First-principles data

We ran PBEsol on HSE06 geometries on C on N's site next to Hf on Al's site in wurtzite AlN (P63mc) (charge -1, spin 1/2, about Cs symmetry) and found that its integrated spin density summed over all Al sites is 0.42 electrons, its integrated spin density summed over all C sites is 0.02 electrons, its integrated spin density summed over all Hf sites is 0.22 electrons and its integrated spin density summed over all N sites is 0.35 electrons.
When the Cu–La complex (Cu_i–La_Al) in alpha-Al2O3 (R-3c) (spin-1 center in the +3 charge state, symmetry close to C1) is calculated with HSE06, the integrated spin density summed over all Al sites is -0.01 electrons, the integrated spin density summed over all Cu sites is 1.00 electrons, the integrated spin density summed over all La sites is 0.00 electrons and the integrated spin density summed over all O sites is 1.01 electrons.